Calculated properties

r²SCAN predicts that Ru substituting for Be in BeO [P42/mnm] (1 in 16) has a total spin magnetic moment of the cell of 2 μB.
r2SCAN+SOC predicts that Cl on the O site in cubic Ba2O6ReYb [Fm-3m] (site fraction 1/24) (remark: doubtful: the run may have ended in a false, metastable or unconverged electronic or spin state) has an electronic density of states near the Fermi level (within about 0.4 eV) of 1.075 states/eV per atom.
HSE predicts that Bi substituting for Te in Sc2Se2Te [Immm] (1 in 9) has a theoretical largest spacing between adjacent energy levels near the Fermi level of 0.716 eV, a theoretical HOMO-LUMO gap of 0.716 eV, a total spin magnetic moment of the cell of 1 μB and a maximum spin magnetic moment on a single atom of 0.399 μB.
r²SCAN predicts that monoclinic Mn3NaO6 [C2/m] has a formation enthalpy of -2.0 eV per atom.
MS0 gives the (0 0 1) surface plane of tetragonal In6Ir4Sr [I-42m] (10.0-Å-thick slab) (remark: doubtful: it includes the strain energy of another functional's geometry) a surface energy σ of 1.4 J m-2.
HSE predicts that the (0 1 0) surface plane of orthorhombic InPd2 [Pnma] (10.4-Å-thick slab) has a theoretical band gap of 0.0 eV.
PBE0 predicts that Au on the In site in corundum-type In2O3 [R-3c] (Au doping level: 25%) has a theoretical largest spacing between adjacent energy levels near the Fermi level of 2.290 eV, a theoretical HOMO-LUMO gap of 2.290 eV, a total spin magnetic moment of the cell of 2 μB and a maximum spin magnetic moment on a single atom of 0.949 μB. Measurements on undoped In2O3 (corundum (α), R-3c) find an optical gap of 3.7 eV.
WC gives the (10-11) surface plane of rhombohedral PtRh [R-3m] (9.4-Å-thick slab) (remark: doubtful: it includes the strain energy of another functional's geometry) a surface energy σ of 2.5 J m-2.